DFT results

RbNaMgSb (space group P4/nmm) / r²SCAN / density: 2.90 g/cm³ / energy above competing phases: 47 meV/atom / cohesive energy: 2.03 eV/atom / states at Fermi level: 0.15 per eV per atom
U2Mo(11-22) surface (space group P6/mmm) / r²SCAN+rVV10 / surface energy: 2.61 J/m²
TlCuHfTe3 (space group Pnma) / phonons at Γ and the response to a field (r²SCAN+rVV10) / static permittivity, as AMSET was given it: 25.6 / polar phonon's effective energy: 13 meV
Rb2Ba2Mg7Ga4F24 (space group Fd-3m) / r²SCAN, Reuss's bound at 300 K / Reuss bulk modulus at 300 K by r2SCAN: 60.1 GPa